Computed values

With HSE06 with spin-orbit coupling where it matters, over all directions, we obtain for calcium pyrovanadate in P-1, No. 2 (remark: or more) a m_e* of 50.00 mₑ.
Calculations on Ag3BiCl6 in R-3 with r2SCAN, over all directions yield a m_e* of 0.70 mₑ.
Calculations on diopside (calcium magnesium disilicate) with HSE06 with spin-orbit coupling where it matters, over all directions yield a m_e* of 0.45 mₑ.
With HSE06 with spin-orbit coupling where it matters, over all directions, we obtain for barium yttrium oxide in Pnma, No. 62 a m_e* of 0.64 mₑ.
Calculations on NaO4ScTi in Pmc21, No. 26 with r2SCAN+rVV10 yield a m_e* of 2.50 mₑ.
With r2SCAN+U+rVV10, without spin-orbit coupling, over all directions, we obtain for orthorhombic bismuth chromite a m_e* of 0.65 mₑ.
With HSE06 with spin-orbit coupling where it matters, over all directions, we obtain for GeO4Sn in I41md, No. 109 a m_e* of 0.25 mₑ.
With r2SCAN+rVV10, we obtain for hexagonal GaInO3 a m_e* of 0.23 mₑ.
Calculations on ilmenite-type CuO3V in R-3, No. 148 with r2SCAN, without spin-orbit coupling, over all directions yield a m_e* of 2.55 mₑ.
Calculations on tetraboron carbide in Cm, No. 8 with r2SCAN, without spin-orbit coupling, over all directions yield a m_e* of 0.69 mₑ.
With r²SCAN, we obtain for LaLu3S6 in P21/m, No. 11 a m_e* of 0.69 mₑ.
With r2SCAN+rVV10, we obtain for AsPSiZn in I212121, No. 24 a m_e* of 0.40 mₑ.
Calculations on Ag2O11Te4 in P-1, No. 2 with HSE06 with spin-orbit coupling where it matters yield a m_e* of 1.03 mₑ.
Calculations on pyrochlore calcium pyroantimonate with HSE06 with spin-orbit coupling where it matters, over all directions yield a m_e* of 0.31 mₑ.
Calculations on orthorhombic lanthanum scandium oxide with r2SCAN+rVV10, without spin-orbit coupling, over all directions yield a m_e* of 1.45 mₑ.
With HSE06 with spin-orbit coupling where it matters, over all directions, we obtain for La2O4Sr in Fd-3m, No. 227 a m_e* of 0.49 mₑ.